Crystal  Case  Theory  Remark  Result
amorphous In-Ga-Zn oxide (In:Ga:Zn = 2:1:3)  O atom (bonded to 3 In and 1 Zn; to 2 In and 2 Zn without the defect; 2.79 Å from the defect) at an O vacancy with one H 3.6 Å away (charge -1; as H on metal; the missing O was bonded to 1 In, 2 Ga and 1 Zn; the metals nearest to the vacant site are Ga at 1.3 Å, In at 1.7 Å, Zn at 2.7 Å, Ga at 3.1 Å and Zn at 3.3 Å)  r²SCAN  such values missed their lab check; a learned potential made the glass; metals trap two of the electrons, and in HSE06 such forms are almost never as stable as charge +1  electric quadrupole coupling constant C_Q of the O-17 nucleus 2.58 MHz; asymmetry η_Q of the quadrupole coupling tensor 0.49
amorphous In-Zn oxide (In:Zn = 1:3)  Zn atom (with a share of the trapped electrons; neighbours O at 1.98, 2.01 and 2.08 Å; nearest metal In at 2.68 Å; 1.86 Å from the defect) at an O vacancy holding one H (charge -1; as H on metal; the missing O was bonded to 1 In and 3 Zn; nearest metals Zn at 1.9 Å, Zn at 2.0 Å, Zn at 2.1 Å, In at 2.2 Å and Zn at 3.1 Å)  r²SCAN  a learned potential made the glass; it may ionize in a larger cell; metals trap two of the electrons, and in HSE06 such forms are almost never as stable as charge +1  change in atomic-sphere s occupancy Δn_s (same atom, with the defect minus without) 0.08
hydroxyl-terminated alpha-Al2O3(0001) with 5.1 terminal and 5.1 bridging OH groups per square nanometer  surface O atom (bonded to Al, and to Si of the adsorbate; level with the adsorbate-free surface's top heavy atom) beside the adsorbed product of the step O-H* + SiH3(NiPr2) → O-SiH3* + HNiPr2, coverage = 0.73/nm2  r2SCAN on r2SCAN+rVV10 geometries  the product may have lower forms  ground-state q_Bader(O) -1.64 e; Bader charge of O with the core hole (hole charge included) -0.90 e
zinc-blende Si0.5Ge0.5  W replacing Si, an ordered alloy, charge 0, spin 1, about Td symmetry, nucleus: W with 4 Ge at 2.48 to 2.49 Å, part of the defect and with the most spin  HSE  -  atomic spin population (Voronoi partitioning) 1.794 electrons; net s-electron spin within the atom's projector augmented-wave sphere 0.140 electrons; atomic p spin population ρ_p (PAW sphere) -0.002 electrons; integrated d spin density inside the atomic PAW sphere 1.387 electrons; f-orbital spin population in the atom's PAW sphere -0.001 electrons